DFT results

formula	symmetry	case	functional	remark	result	measured
GaSb2P2As	P3m1	-	PBEsol	-	calculated E_gap 0.00 eV	-
AlBAs₂	P6̄m2	-	PBE+D3(BJ)	-	density of states within about 0.2 eV of the Fermi energy 0.071 states/eV per atom	-
Ti₂Mo₂CN₃	P3m1	-1.5% strain along [0001], no Poisson relaxation	PBE	doubtful	density of states within about 0.2 eV of the Fermi energy 0.546 states/eV per atom; spin polarization around the Fermi energy -18.16 %; maximum local spin moment 0.327 μB	-
PdFe	Pm3̄m	in the unit cell of CoFe	EAM (force field)	-	G_VRH 90.91 GPa; aggregate Young's modulus Y (VRH) 251.8 GPa; single-crystal elastic constant C11 405.3 GPa; single-crystal elastic constant C12 343.4 GPa; single-crystal elastic constant C44 179.8 GPa; isotropic Poisson ratio (VRH) 0.385	-
Ge₄SSe₂Te	Pm	under uniaxial strain of +3% in the [001] direction	rev-vdW-DF2	doubtful	hole effective mass (harmonic mean over directions) 0.504 m_0	-
LaAlSc₂O₆	P3̄m1	-	PBE	-	V/N 13.3 Å^3/atom	-
zinc-blende HgSe	F4̄3m	in the unit cell of CdSe	PBE+U	-	calculated E_gap 0.00 eV	unstrained HgSe (F-43m): band gap = 0.0 eV (zero-gap material)
CdZn₅S₃Se₃	Cm	-	mBJ	-	calculated smallest direct gap 2.951 eV	-
YRu3Si2	P6/mmm	-0.5% biaxial strain in the (11-20) plane	revTPSS	-	density of states within about 0.2 eV of the Fermi energy 0.889 states/eV per atom	-
Mg₂ZnO₃	P3̄m1	under uniaxial strain of +1.6% in the [11̄00] direction	LDA	doubtful	hole effective mass (harmonic mean over directions) 1.157 m_0	-
FePtNi₄	P3m1	-	PBEsol	-	V/N 11.6 Å^3/atom	-
Ti₃Cr₂Al₂C₃	R3̄m	-	PBE	-	magnetic moment 0.01 μB/atom	-
Ta₃VO₁₀	Amm2	shear strain of +3% between the [001] and [100] directions	PET-OMat-S (machine-learned potential)	-	strain energy Es 0.010 meV/atom; shear stress component 0.050 GPa	-
wurtzite AlP	-	external pressure of 1 GPa	GFN1-xTB (tight binding)	-	V/N 21.2 Å^3/atom	-
GeBi₂Se₄	-	isolated sheet	SCAN	doubtful	electron affinity 5.81 eV	-
rhombohedral BaTiO3	R3m	+2% biaxial strain in the (0001) plane, other dimensions held	HSE06	-	calculated smallest direct gap 4.471 eV	unstrained BaTiO3 (tetragonal, P4mm): smallest direct gap = 3.05 eV (single crystal, 298 K, from k^2 extrapolation, optical absorption edge)
PbLa₂HfO₆	P2₁/c	-	r2SCAN	doubtful	hole effective mass (harmonic mean over directions) 0.948 m_0	-
Ga₄Al₃As₇	R3m	-	rSCAN	doubtful: it includes the strain energy of another functional's geometry	E_f -0.54 eV/atom	-
CsCl-type LiAg	Pm3̄m	-	WC	-	density of states within about 0.2 eV of the Fermi energy 0.296 states/eV per atom; mean Fermi velocity ⟨vF⟩ 10.18 10⁵ m/s	-
TiS₂	-	isolated sheet	PBE	-	electron affinity 5.73 eV	-
CoIr₂NiSi₄	Pm	ε_biax = -1% in the (001) plane	SevenNet-0 (machine-learned potential)	-	V/N 13.0 Å^3/atom	-
ZrTiGe2	Pmmn	-	PBEsol	-	unit cell dimension a 3.786 Å; lattice parameter b 7.463 Å; lattice constant c 4.872 Å; theoretical density 6.860 g/cm3; ⟨dNN⟩ 2.645 Å	-
LuReNiAl	F4̄3m	(001) plane strained biaxially by +3.6%, remaining dimensions unchanged	PET-MAD-S 1.6 (machine-learned potential)	-	strain energy Es 38.94 meV/atom; mean biaxial stress (tension positive) 10.58 GPa	-
IrPtGe₂	Pmn2₁	ε_biax = +1.6% in the (001) plane	PBEsol+SOC	-	calculated E_gap 0.00 eV	-